Computed values

Crystal & Functional & Remark & Gravimetric density [g cm⁻³] & Young's modulus [GPa] & Average coordination number of the cations & Average bond length [Å] & ΔE_f [eV atom⁻¹] \\
\hline
amorphous (SiO2)0.765(Y2O3)0.136(B2O3)0.099 & r2SCAN+rVV10 & a learned potential made the glass & 2.941 & 67.4 & 4.34 & 1.815 & -3.08 \\